| formula | symmetry | system | functional | remark | result |
|---|---|---|---|---|---|
| CuAu-type InGaAs₂ | - | vacancy on the In sublattice | r2SCAN+rVV10 with HSE06 band edges | - | zero phonon line (electron capture at charge -1) 0.44 eV; relaxation energy (electron capture at charge -1) 0.22 eV; mean phonon energy (electron capture at charge -1) 18 meV; lower bound on the Huang Rhys factor (electron capture at charge -1) 12.0; classical barrier to nonradiative capture (electron capture at charge -1) 0.06 eV |
| LaMg3Bi3 | R-3 | Zr on La's site | r2SCAN+rVV10 with HSE06 band edges | further charges may be stable | zero phonon line (electron capture at charge +1) 0.55 eV; relaxation energy (electron capture at charge +1) 0.09 eV; emission peak if radiative (electron capture at charge +1) 0.46 eV; emission width at 300 K (electron capture at charge +1) 0.16 eV |
| SbPS4 | P-1 | F on S's site, site 2i at 0.24 0.63 0.66 | r2SCAN+rVV10 with HSE06 band edges | - | zero phonon line (electron capture at charge 0) 1.48 eV; relaxation energy (electron capture at charge 0) 1.37 eV |
| GeSeS | P2₁/c | F dopant on a S site | r2SCAN+rVV10 with HSE06 band edges | - | zero phonon line (hole capture at charge 0) 1.38 eV; relaxation energy (hole capture at charge 0) 0.90 eV; mean phonon energy (hole capture at charge 0) 16 meV; lower bound on the Huang Rhys factor (hole capture at charge 0) 57.2; classical barrier to nonradiative capture (hole capture at charge 0) 0.06 eV |
| wurtz-stannite Cu₂MgSiSe₄ | - | Cr dopant on a Mg site | HSE | - | zero phonon line (hole capture at charge -1) 1.34 eV; relaxation energy (hole capture at charge -1) 0.17 eV; mean phonon energy (hole capture at charge -1) 33 meV; lower bound on the Huang Rhys factor (hole capture at charge -1) 5.1; classical barrier to nonradiative capture (hole capture at charge -1) 2.06 eV; emission peak if radiative (hole capture at charge -1) 1.17 eV |
| Ag₂HgGeSeS₃ | Cm | vacancy on the S sublattice, crystallographic site 4b, atomic coordinates (0.37, 0.28, 0.25) | r2SCAN with HSE06 band edges | further charges may be stable | zero phonon line (hole capture at charge +1) 0.88 eV; relaxation energy (hole capture at charge +1) 0.46 eV; mean phonon energy (hole capture at charge +1) 15 meV; lower bound on the Huang Rhys factor (hole capture at charge +1) 30.3; classical barrier to nonradiative capture (hole capture at charge +1) 0.09 eV; emission peak if radiative (hole capture at charge +1) 0.41 eV |
| α-quartz silica | P3₂21 | H dopant on an O site | r2SCAN with HSE06 band edges | - | zero phonon line (hole capture at charge 0) 4.98 eV; relaxation energy (hole capture at charge 0) 1.46 eV; mean phonon energy (hole capture at charge 0) 84 meV; classical barrier to nonradiative capture (hole capture at charge 0) 2.13 eV; emission peak if radiative (hole capture at charge 0) 3.52 eV; emission width at 300 K (hole capture at charge 0) 0.85 eV |
| La₂O₂(SO₄) (lanthanum oxysulfate) | C2/c | C dopant on an O site, 8f (0.09, 0.37, 0.79) | r2SCAN with HSE06 band edges | further charges may be stable | zero phonon line (hole capture at charge -2) 3.58 eV; relaxation energy (hole capture at charge -2) 1.09 eV; mean phonon energy (hole capture at charge -2) 79 meV; lower bound on the Huang Rhys factor (hole capture at charge -2) 13.9; classical barrier to nonradiative capture (hole capture at charge -2) 1.41 eV; emission peak if radiative (hole capture at charge -2) 2.48 eV |